Rb2FeRuO6 in R3m; MACE-MPA-0 (machine-learned potential); Debye temperature from elastic constants: 294.8 K
fergusonite LuNbO4 in C2/c; PET-MAD-S 1.6 (machine-learned potential); average lattice thermal conductivity at room temperature: 4.709 W m⁻¹ K⁻¹; Tr(κ_L)/3 at room temperature with zero isotopic mass variance: 4.711 W m⁻¹ K⁻¹
AuPt₃ intermetallic in Pmmm, at the lattice parameters of RhPt₃; LDA; DOS within ~0.2 eV of E_F: 1.318 states/eV per atom; Fermi velocity averaged over the Fermi surface: 3.410 10⁵ m/s
TiRhNiAl intermetallic in F-43m; MACE-MPA-0 (machine-learned potential); volume: 14 A^3/atom
Ga₂SeTe₂ in I4₁md; vdW-DF3-opt2; heat of formation: -0.3 eV per atom
Hf2Mo3Pt in R-3m; r2SCAN; heat of formation: -0.4 eV per atom
lithium strontium silver antimonide LiSr₂AgSb₂ in P-6m2; r2SCAN; density: 5.193 g cm⁻³; average nearest-neighbour interatomic distance: 3.009 Å; unit-cell parameter a: 4.785 Å; lattice parameter c: 8.603 Å; mean bond length between the Sb site and its 3 nearest neighbours: 2.763 Å
magnesium vanadium iodide MgVI₄ in R-3m; rVV10; heat of formation: -1.1 eV per atom
lanthanum copper zinc silicide La₂CuZnSi₂ in P-6m2; PET-OMAD-S (machine-learned potential); shear modulus (VRH average): 45.83 GPa; VRH Young's modulus: 115.4 GPa; elastic constant C11: 167.3 GPa; elastic constant C12: 51.00 GPa; elastic constant C13: 53.70 GPa; elastic constant C33: 93.24 GPa
MgHfAuZn intermetallic in F-43m; PET-OMat-S (machine-learned potential) (remark: without LO-TO splitting); highest Γ-point phonon frequency: 239 cm^-1
Co4N in Pm-3m, +3% biaxial strain in the (111) plane, other dimensions held; r2SCAN+rVV10; net spin moment: 1.4 Bohr magnetons per atom
ClIPb in P3m1; HSE06; computed energy band gap: 3.4 eV
Y2RhCdAl4 in Amm2; LDA (remark: doubtful: it includes the strain energy of another functional's geometry); heat of formation: -0.6 eV per atom
TaRu₅Al₄ intermetallic in P4/mmm; PET-MAD-S 1.6 (machine-learned potential); heat of formation: -0.7 eV per atom
AsCs₂Mg₂P in P4mm; PBEsol+D3(BJ) (remark: doubtful: it includes the strain energy of another functional's geometry); heat of formation: -0.7 eV per atom
Ag₅Ba₂LaSSe₅ in Cm, (010) in-plane biaxial strain of +1%, no out-of-plane cell relaxation; PBEsol; E_strain: 1.815 meV atom⁻¹; average of the two in-plane principal stresses (tension taken as positive): 1.144 GPa